Task: estimate the r2SCAN+rVV10 result for a shorted capacitor of wurtzite Al0.67Sc0.33N (0001) between Mo(110) electrodes (8 cation planes thick, ordered alloy with zigzag chains of the rarer cation, bcc Mo strained to fit the film, single domain, with 1/3 O added for each outermost cation at its top interface, polarized away from the top interface, at the interface that the polarization points away from) (remark: not checked against measurements; an interface reacted).
Answer: 2D density of Al(film)···Mo(electrode) close contacts 9.6 per nm², min. contact length (film Al to electrode Mo) 2.65 Å, average contact length d_avg from aluminum in the film to molybdenum in the electrode 3.02 Å, 2D density of Sc(film)···Mo(electrode) close contacts 14.5 per nm², min. contact length (film Sc to electrode Mo) 2.98 Å and average contact length d_avg from scandium in the film to molybdenum in the electrode 3.39 Å